First-principles data

PBEsol predicts that TiZr2N3 (P-3m1, #164) ((0001) biaxial strain, ε = -0.5%) has a cell parameter a of 3.133 Å, a c lattice constant of 7.714 Å, a density ρ of 6.897 g/cm3, a mean nearest-neighbour (NN) spacing of 2.203 Å, a distance from titanium to the closest atom in its first coordination shell of 2.155 Å and a largest Ti–ligand distance in the first coordination shell of 2.155 Å.
optB88-vdW gives NiCo4Fe (P3m1, #156) a density of states N(E) averaged over approximately E_F ± 0.2 eV of 0.962 states/eV per atom, a degree of spin polarisation around E_F of -59.34 % and a largest single-site spin moment (m_max) of 2.352 μ_B.
PBE predicts that Co3Pd3GeSi2 (P-6, #174) has a density of states N(E) averaged over approximately E_F ± 0.2 eV of 0.918 states/eV per atom, a degree of spin polarisation around E_F of -53.32 % and a largest single-site spin moment (m_max) of 0.696 μ_B.
PBE predicts that Zn3Pt3Si2 (Pmmm) (at 8 GPa) has a V/N of 13.9 A^3/atom.
MACE-MPA-0 (machine-learned potential) predicts that NiCoRuSi6 (P3m1, #156) has a Voigt–Reuss–Hill shear modulus of 33.63 GPa, a VRH Young's modulus of 94.56 GPa, an elastic stiffness constant C11 of 210.2 GPa, an elastic stiffness constant C12 of 138.3 GPa, an elastic stiffness constant C13 of 142.1 GPa and an elastic stiffness constant C33 of 251.2 GPa.
SevenNet-l3i5 (machine-learned potential) gives ordered InP0.75As0.25 (P-4m2, #115) a lowest q = 0 optical phonon frequency ν_opt (minus sign if imaginary) of 57.75 cm⁻¹.
PBEsol predicts that Zn4S2SeTe (Pmm2) has a theoretical electronic band gap of 1.11 eV.
In the lab, Y (P63/mmc) shows a bulk modulus of 41.2 GPa (298 K). PBEsol gives fcc yttrium a bulk modulus B of 42 GPa.